Simulation summary

According to r²SCAN+rVV10, intermetallic La3YBi4 in Cmmm, orthorhombic has a mean Bader atomic volume of lanthanum of 24.9 Å^3, a mean Bader atomic volume of yttrium of 18.4 Å^3 and a mean Bader atomic volume of bismuth of 46.9 Å^3.

According to r²SCAN, intermetallic HfNiPtAl in F-43m, cubic has a mean Bader atomic volume of hafnium of 12.3 Å^3, a mean Bader atomic volume of nickel of 15.3 Å^3, a mean Bader atomic volume of platinum of 25.5 Å^3 and a mean Bader atomic volume of aluminum of 7.8 Å^3.